First-principles data

PBEsol run on ZrInSb2 [No. 38], Ti_Zr, 1 in 6 finished: substitution energy = 1.0 eV
HSE06 run on chalcopyrite ZnSnAs2, Pd_Sn, 1 in 8 finished: calculated gap between filled and empty levels = 0.000 eV